Simulation summary

Y2Ag2Te (No. 187)
functional: r²SCAN
bulk modulus K: 65 GPa

WC-type molybdenum phosphide, shear strain of +3.6% between the [11-20] and [0001] directions
functional: r²SCAN
average nearest-neighbor distance: 2.417 Å
shortest Mo–X distance (X in the first shell): 2.417 Å
maximum distance from Mo to its first-shell neighbors: 2.492 Å

CsRb3Sr2Ca2As4 (Fmm2), at 0.5 GPa
functional: r²SCAN
maximum distance from Rb to its first-shell neighbors: 3.475 Å
ΔV/V0: -2.240 %

MoAlB4 (No. 191)
functional: MS-PBEl
cell volume per atom: 8.7 Å³/atom

Na4ZnAs2 (No. 166), (0001)-plane biaxial strain: -1.6%
functional: PET-MAD-S 1.6 (machine-learned potential)
minimum optical phonon frequency ω_min at the Γ point (imaginary modes negative): 37.20 cm^-1

YScInN3 (No. 44)
functional: PBEsol
electron band mass: 0.38 m_e

FrAg4Br5 (No. 71)
functional: r²SCAN
remark: doubtful
harmonic mean of the directional hole effective masses: 0.694 m_e

Ba2MgTe2F2 (P-4m2)
functional: HSE06
calculated band gap: 3.17 eV

Li2CaTiO4 (No. 121)
functional: r²SCAN
remark: without LO-TO splitting
ω_max(Γ): 723 cm^-1

La2AgAl7 (No. 99)
functional: PBEsol
minimum optical phonon frequency ω_min at the Γ point (imaginary modes negative): 65.45 cm^-1
basal-plane ρe-ph at 300 K: 34.82 μΩ·cm
phonon-limited resistivity along the c axis at 300 K: 50.78 μΩ·cm
λe-ph: 0.219
mean free path le of conduction electrons at 300 K: 9.816 nm

GaAlTeS2 (Cmc21)
functional: MACE-MPA-0+D3(BJ) (machine-learned potential)
cell volume per atom: 22.9 Å³/atom

In4GaAsSb4 (R3m)
functional: HSE06
density of electronic states g(E) within roughly 0.2 eV on either side of the Fermi level: 0.021 states/eV per atom